Q: What does r2SCAN+rVV10 give for C13H13ClN2O2 in P21?
A: The VB1–VB2 splitting is 0.00 eV.

Task: estimate the r2SCAN+rVV10 result for Ba3MoN3 in P63/m.
Answer: mean Ba Bader volume 29.3 Å^3, mean Mo Bader volume 20.3 Å^3 and mean N Bader volume 18.4 Å^3

Task: estimate the r2SCAN+rVV10 result for Fr<sub>2</sub>Se<sub>2</sub> in Immm, #71.
Answer: smallest selenium–selenium separation d<sub>min</sub> 2.39 angstrom and NN Fr–Se separation 3.68 angstrom

Task: estimate the r2SCAN result for MnZr<sub>6</sub>Se<sub>2</sub> in P-62m, #189.
Answer: real part of the dielectric function at 633 nm 0.79 and Im(ε) at 633 nm 25